First-principles data

compound	case	theory	remark	result
the gas-phase ion-pair formation e⁻ + CF3SH → CF3S⁺ (rearranged) + H⁻ + e⁻	parent molecule: trifluoromethanethiol	B2GP-PLYP-D3(BJ)//ωB97X-D3(BJ)	not checked against measurements	thermodynamic energy threshold E_thr at 0 K 12.65 eV
amorphous SiO2 of low density	one Ne atom, at one cell's bottleneck, centred 2.95 Å from the nearest atom of the undisturbed glass, closest contact Ne to O 2.96 Å	rev-vdW-DF2 on r2SCAN+rVV10 geometries	not checked against measurements; the glass is a bond-switching model; the top is approximate, as no saddle converged	percolation barrier for permeation through the glass, measured from the free gas -0.05 eV; diffusion barrier (highest point on the lowest-barrier path through the glass, relative to the lowest-energy site) 0.03 eV